DFT results

Formula	Case	Functional	Remark	Decadic logarithm of the rate of uptake on adsorbate-free Si normalised to that on SiO2 (lower bound, 600 °C)	Upper limit of log10 selectivity (ratio of uptake rates) for bare Si over SiO2 at 600 °C
bare (100) face of silicon (asymmetric dimers, p(2×2) periodicity) versus noncrystalline SiO2 carrying 4.1 OH groups per square nanometre	initial uptake of Ge2H6 with no inhibitor, precursor pressure of 10 Pa	transition-state theory on optB88-vdW//r2SCAN+rVV10 (no better than guessing on published processes)	r2SCAN+rVV10 missed its lab check on sticking probabilities; first steps on ideal surfaces, not a film's selectivity; one patch of a glass that a learned potential made; the limits are for a further step that takes 1 s or no time; the slab has a lower form; this approach missed its lab check on selectivity	7.6	9.5